[optB88-vdW] La3Mg intermetallic [Pm-3m]: electronic DOS in a window of about ±0.2 eV centered on the Fermi energy = 1.257 states/eV per atom
[DFT-PBEsol] TaSnS2Se2 [P2/m]: electronic DOS in a window of about ±0.2 eV centered on the Fermi energy = 0.386 states/eV per atom
[WC] CsZrBr3 (cesium zirconium bromide) [P63/mmc], (10-10) facet, 13.8 Å thick film: electronic DOS in a window of about ±0.2 eV centered on the Fermi energy = 0.514 states/eV per atom
[DFT-PBE] rock-salt ScN [Fm-3m], (001) facet, 20.3 Å thick film: electronic DOS in a window of about ±0.2 eV centered on the Fermi energy = 0.017 states/eV per atom
[DFT-r2SCAN] LaPtGe (lanthanum platinum germanide) [I41md], (110) facet, 4.6 Å thick film: electronic DOS in a window of about ±0.2 eV centered on the Fermi energy = 0.533 states/eV per atom
[AM05] MoNiSi (molybdenum nickel silicide) [F-43m]: electronic DOS in a window of about ±0.2 eV centered on the Fermi energy = 1.125 states/eV per atom, mean carrier speed at the Fermi energy = 1.969 10⁵ m/s, spin polarization near EF = 19.17 %, largest on-site spin moment = 0.925 μ_B
[DFT (LDA)] GeSiCSn [R3m]: electronic DOS in a window of about ±0.2 eV centered on the Fermi energy = 0.048 states/eV per atom
[WC] ZnPb intermetallic [Pm-3m], (110) facet, 15.5 Å thick film: electronic DOS in a window of about ±0.2 eV centered on the Fermi energy = 0.474 states/eV per atom